Calculated properties

Within r2SCAN+rVV10, K3Bi2NpS6 (C2/m) is found to have an electrons per atom (filled shells, K 3p) of 6.0, a band centre from the valence band top (filled shells, K 3p) of -14.33 eV, an electrons per atom (filled shells, Bi 6s) of 2.0, a band centre from the valence band top (filled shells, Bi 6s) of -10.81 eV, an electrons per atom (filled shells, Bi 6p) of 2.1 and an electrons per atom (filled shells, Np 6d) of 1.9.

Within r2SCAN meta-GGA, CaY4S6 (Cmcm) is found to have an electrons per atom (filled shells, Y 4d) of 2.0, an electrons per atom (filled shells, S 3p) of 4.8 and a band centre from the Fermi level (filled shells, S 3p) of -4.58 eV.

Within r2SCAN meta-GGA, BaSrAgZn (#38) is found to have an electrons per atom (filled shells, Ba 5p) of 6.0, a band centre from the Fermi level (filled shells, Ba 5p) of -14.30 eV, an electrons per atom (filled shells, Ag 4d) of 9.9, a band centre from the Fermi level (filled shells, Ag 4d) of -4.99 eV, an electrons per atom (filled shells, Zn 3d) of 10 and a band centre from the Fermi level (filled shells, Zn 3d) of -7.39 eV.

Within r2SCAN meta-GGA, Sc$_2$CoAl$_3$ (#194) is found to have an electrons per atom (filled shells, Sc 3d) of 1.8, a band centre from the Fermi level (filled shells, Sc 3d) of -1.67 eV, an electrons per atom (filled shells, Co 3d) of 8.0, a band centre from the Fermi level (filled shells, Co 3d) of -1.63 eV, an electrons per atom (filled shells, Al 3p) of 2.5 and a band centre from the Fermi level (filled shells, Al 3p) of -3.13 eV.

Mg$_5$RhCu (#63) was studied in r2SCAN meta-GGA, where its electrons per atom (filled shells, Rh 4d) equals 9.0, its band centre from the Fermi level (filled shells, Rh 4d) equals -2.08 eV, its electrons per atom (filled shells, Cu 3d) equals 9.9 and its band centre from the Fermi level (filled shells, Cu 3d) equals -3.00 eV.

Within r2SCAN meta-GGA, Ca$_2$LaPd (#62) is found to have an electrons per atom (filled shells, La 5d) of 2.5, a band centre from the Fermi level (filled shells, La 5d) of -1.26 eV, an electrons per atom (filled shells, La 4f) of 0.1, a band centre from the Fermi level (filled shells, La 4f) of -2.05 eV, an electrons per atom (filled shells, Pd 4d) of 9.4 and a band centre from the Fermi level (filled shells, Pd 4d) of -3.34 eV.

Within r2SCAN+rVV10, ordered Cs$_2$Rb$_{0.5}$Na$_{0.5}$Bi (#187) is found to have an electrons per atom (filled shells, Bi 6p) of 4.7 and a band centre from the valence band top (filled shells, Bi 6p) of -0.51 eV.

In$_4$GaSn (#123) was studied in r2SCAN meta-GGA, where its electrons per atom (filled shells, Ga 4p) equals 1.7, its band centre from the Fermi level (filled shells, Ga 4p) equals -3.44 eV, its electrons per atom (filled shells, Sn 5s) equals 1.6, its band centre from the Fermi level (filled shells, Sn 5s) equals -6.46 eV, its electrons per atom (filled shells, Sn 5p) equals 2.3 and its band centre from the Fermi level (filled shells, Sn 5p) equals -3.03 eV.

Ti$_8$Ge$_2$Sb (#12) was studied in r2SCAN meta-GGA, where its electrons per atom (filled shells, Sb 5s) equals 1.5, its band centre from the Fermi level (filled shells, Sb 5s) equals -10.71 eV, its electrons per atom (filled shells, Sb 5p) equals 3.8 and its band centre from the Fermi level (filled shells, Sb 5p) equals -4.17 eV.

GaAlSe2 (C2/c) was studied in r2SCAN+rVV10, where its electrons per atom (filled shells, Ga 4s) equals 1.9, its band centre from the valence band top (filled shells, Ga 4s) equals -3.79 eV, its electrons per atom (filled shells, Ga 4p) equals 1.0, its electrons per atom (filled shells, Al 3p) equals 1.7, its electrons per atom (filled shells, Se 4p) equals 4.6 and its band centre from the valence band top (filled shells, Se 4p) equals -2.97 eV.

GdRhZn (#62) was studied in r2SCAN meta-GGA, where its electrons per atom (filled shells, Zn 3d) equals 9.9 and its band centre from the Fermi level (filled shells, Zn 3d) equals -7.24 eV.

Within r2SCAN meta-GGA, ZrZnIn (#38) is found to have an electrons per atom (filled shells, Zr 4d) of 3.4, a band centre from the Fermi level (filled shells, Zr 4d) of -1.64 eV, an electrons per atom (filled shells, Zn 3d) of 9.9, a band centre from the Fermi level (filled shells, Zn 3d) of -7.25 eV, an electrons per atom (filled shells, In 5s) of 1.2 and a band centre from the Fermi level (filled shells, In 5s) of -5.93 eV.

Within r2SCAN meta-GGA, NaLiSe (#62) is found to have an electrons per atom (filled shells, Se 4p) of 5.4 and a band centre from the valence band top (filled shells, Se 4p) of -1.26 eV.

Within r2SCAN meta-GGA, LaNiPtAl5 (Imm2) is found to have an electrons per atom (filled shells, Pt 5d) of 9.0, a band centre from the Fermi level (filled shells, Pt 5d) of -4.67 eV, an electrons per atom (filled shells, Al 3p) of 2.2 and a band centre from the Fermi level (filled shells, Al 3p) of -3.65 eV.

Within r2SCAN+U+rVV10, NaMnInCl$_4$ (#11) is found to have an electrons per atom (filled shells, Mn 3d) of 5.2, a band centre from the valence band top (filled shells, Mn 3d) of -3.03 eV, an electrons per atom (filled shells, In 5s) of 1.9, a band centre from the valence band top (filled shells, In 5s) of -1.88 eV, an electrons per atom (filled shells, In 5p) of 0.7 and an electrons per atom (filled shells, Cl 3p) of 5.6.

Bi$_2$NpO$_6$ (#58) was studied in r2SCAN+U, where its electrons per atom (filled shells, Np 5f) equals 3.6, its band centre from the valence band top (filled shells, Np 5f) equals -1.66 eV, its electrons per atom (filled shells, O 2p) equals 4.7 and its band centre from the valence band top (filled shells, O 2p) equals -2.57 eV.